First-principles data

## Mo4SeS3Te4, 2D slab
rSCAN results
remark: doubtful
electron affinity: 4.74 eV

## LiSbTi2S6 (R3), point defect V(Ti)^{×} (site 1 of 2), 30-atom simulation cell, with respect to the elemental phases
MACE-MPA-0 (machine-learned potential) results
energy of formation: 5.32 eV

## Ge2BiSbTe5 (Cm)
PBEsol results
cell parameter a: 13.43 Å
cell length b: 6.048 Å
c lattice constant: 9.500 Å
density ρ: 6.745 g/cm³
average distance from each atom to its closest neighbor: 2.861 Å
conventional unit-cell parameter β: 134.7 degrees

## Ba2TiSnO6 (P4/mmm)
rigid-ion Morse (force field) results
cell volume per atom: 13.4 Å^3/atom